- gas-phase dissociation GaF3(thf)⁺ (in loosely held pieces) → GaF3⁺ + THF, thf: tetrahydrofuran: ωB97M-V//ωB97X-D3(BJ) (remark: not checked against measurements) dissociation energy at 0 K 4.93 eV
- gas-phase dissociation AlMeCl2⁻ → AlMeCl⁻ + Cl: ωB97M-V//ωB97X-D3(BJ) (remark: not checked against measurements) dissociation energy at 0 K 4.28 eV
- reaction MoSCl2⁺(g) → MoCl2⁺(g) + S(g): ωB97M-V//ωB97X-D3(BJ) (remark: not checked against measurements) dissociation energy at 0 K 4.27 eV
- the gas-phase dissociation HfCl3(NH2)⁻ → HfCl2(NH2)⁻ + Cl: ωB97M-V//ωB97X-D3(BJ) (remark: not checked against measurements) dissociation energy at 0 K 5.02 eV
- gas-phase dissociation LaMe2(OH)⁻ → LaMe(OH)⁻ + CH3: ωB97M-V//ωB97X-D3(BJ) (remark: not checked against measurements) dissociation energy at 0 K 2.51 eV
- the gas-phase dissociation NiH⁻ → Ni + H⁻: ωB97M-V//ωB97X-D3(BJ) (remark: not checked against measurements; the double hybrid and the other functionals disagree; a ground state's spin is unsure) dissociation energy at 0 K 2.55 eV
- reaction SbO2Cl⁺(g) → SbOCl⁺(g) + O(g): ωB97M-V//ωB97X-D3(BJ) (remark: not checked against measurements; unsure, as CCSD(T) disagrees) dissociation energy at 0 K 1.04 eV
- gas-phase dissociation MoO2Cl2(OMe2)⁻ (in loosely held pieces) → MoO2Cl(OMe2) + Cl⁻: ωB97M-V//ωB97X-D3(BJ) (remark: not checked against measurements) dissociation energy at 0 K 2.34 eV
- the gas-phase dissociation In(C5Me5)Me2⁻ (rearranged) → In(C5Me5)Me⁻ (rearranged) + CH3: ωB97M-V//ωB97X-D3(BJ) (remark: not checked against measurements; a structure keeps a stray imaginary mode) dissociation energy at 0 K 1.32 eV
- formation of the AlCl(NH2)⁻ product ion from gas-phase AlCl(NH2)2⁻ by NH2 loss: ωB97M-V//ωB97X-D3(BJ) (remark: not checked against measurements; the ion is at best metastable) dissociation energy at 0 K 2.74 eV
- fragmentation pathway [HCHO]⁺ → HCO + [H]⁺ (gas phase): ωB97M-V//ωB97X-D3(BJ) (remark: not checked against measurements) dissociation energy at 0 K 6.41 eV
- gas-phase dissociation Mg(OH)(OEt)⁻ → Mg(OH) + OEt⁻: ωB97M-V//ωB97X-D3(BJ) (remark: not checked against measurements) dissociation energy at 0 K 2.72 eV